Simulation summary

Q: What does r²SCAN+rVV10 and r²SCAN give for AgAu2PS4 (I222)?
A: The mean electronic permittivity is 6.84.

Task: estimate the r2SCAN result for Ag2F6Se (C2/m).
Answer: mean electronic permittivity 3.31

Task: estimate the r2SCAN result for BiIrZr (F-43m).
Answer: mean electronic permittivity 18.31

Task: estimate the r²SCAN+rVV10 and r²SCAN result for Bi4Se3Te3 (R3m).
Answer: mean electronic permittivity 19.27

Task: estimate the r2SCAN result for PtSe (P42/mmc).
Answer: mean electronic permittivity 14.23

Task: estimate the r2SCAN result for 3R-WS2 (R3m).
Answer: mean electronic permittivity 10.70, mean static permittivity 10.7, mean polar phonon 47 meV and mean phonon 35 meV
When it is measured, the electronic permittivity is 19 (3R, in the basal plane, 298 K, derived from reflectance at 0.83 um).

Task: estimate the r²SCAN+U and r²SCAN result for BaNiF6 (R-3m).
Answer: mean electronic permittivity 2.87

Task: estimate the r2SCAN result for Cd4O5Zn (I4).
Answer: mean electronic permittivity 5.69

Task: estimate the r²SCAN+rVV10 and r²SCAN result for AgCdCuSiTe4 (I-4).
Answer: mean electronic permittivity 10.27

Task: estimate the r2SCAN result for tetragonal strontium stannate.
Answer: mean electronic permittivity 3.96

Q: What does r2SCAN give for tetragonal LaVO4 (I41/amd)?
A: The mean electronic permittivity is 3.90, the mean static permittivity is 11.8, the mean polar phonon is 58 meV and the mean phonon is 46 meV.

Q: What does r2SCAN give for BaTaO2N (P4/mmm)?
A: The mean electronic permittivity is 8.12.

Q: What does r2SCAN give for Ba4O12TiZr3 (P4/mmm)?
A: The mean electronic permittivity is 4.80.

Q: What does r2SCAN give for CaHfO6SrTi (F-43m)?
A: The mean electronic permittivity is 4.73.

Q: What does r2SCAN give for Bi2Ca2O7 (Imma)?
A: The mean electronic permittivity is 4.84.

Q: What does r2SCAN give for hexagonal gallium telluride (P63/mmc)?
A: The mean electronic permittivity is 8.40, the mean static permittivity is 10.1, the mean polar phonon is 25 meV and the mean phonon is 17 meV.
Experimentally, GaTe (C2/m) has an electronic permittivity of 6.2 and a static permittivity of 10.6 (in the basal plane).